Formula	Symmetry	Case	Method	Remark	Result
TiNb$_{4}$S$_{8}$	P6$_{3}$/mmc, no. 194	(0001) facet, top layer half a layer of Ti, then 4 S	r²SCAN	-	site-projected magnetic moment of the outermost Ti atoms 1.33 Bohr magnetons
MnPSe$_{3}$ (manganese phosphorus triselenide)	R$\bar{3}$, no. 148	(10$\bar{1}$1) facet, top layer P, then Se	r2SCAN+rVV10	-	site-projected magnetic moment of the outermost Mn atoms 3.70 Bohr magnetons
VSiF$_{6}$	R$\bar{3}$, no. 148	(01$\bar{1}$2) facet, top layer F, then 2 F	r2SCAN+U	-	site-projected magnetic moment of the outermost V atoms 2.27 Bohr magnetons
GdRu$_{2}$Ge$_{2}$	I4/mmm, no. 139	(001) facet, top layer half a layer of Gd, then Ge	r²SCAN	-	site-projected magnetic moment of the outermost Gd atoms 7.09 Bohr magnetons
hcp holmium	-	(10$\bar{1}$1) facet, top layer Ho, then Ho	r²SCAN	4f moments left out	site-projected magnetic moment of the outermost Ho atoms 0.29 Bohr magnetons
2H-vanadium disulfide	-	(0001) facet, top layer S, then V	r2SCAN+rVV10	-	site-projected magnetic moment of the outermost V atoms 0.92 Bohr magnetons
BaTi$_{2}$As$_{2}$O	P4/mmm, no. 123	(001) facet, top layer half a layer of Ba, then As	r²SCAN	-	site-projected magnetic moment of the outermost Ti atoms 0.44 Bohr magnetons
Y$_{2}$Cu(SO$_{4}$)$_{2}$(TeO$_{3}$)$_{2}$	P$\bar{1}$, no. 2	(011) facet, top layer half a layer of O, then half a layer of S$_{2}$O$_{2}$, O, half a layer of O and Y	r²SCAN	-	site-projected magnetic moment of the outermost Cu atoms 0.67 Bohr magnetons
Fe$_{4}$Al$_{3}$Ge	P4/mmm, no. 123	(001) facet, top layer half a layer of Ge, then Fe	r²SCAN	-	site-projected magnetic moment of the outermost Fe atoms 2.66 Bohr magnetons
perovskite potassium nickel trifluoride	-	(110) facet, top layer half a layer of F, then KNiF	r2SCAN+U	-	site-projected magnetic moment of the outermost Ni atoms 1.68 Bohr magnetons
Co4Ir5	Immm	(001) surface, ending in half a plane of Ir over Co2Ir	r²SCAN	-	site-projected magnetic moment of the outermost Co atoms 2.15 Bohr magnetons; site-projected magnetic moment of the outermost Ir atoms 0.54 Bohr magnetons
schafarzikite-type MnSb$_{2}$O$_{4}$	-	(110) facet, top layer O, then Sb and O	r2SCAN+U	-	site-projected magnetic moment of the outermost Mn atoms 4.16 Bohr magnetons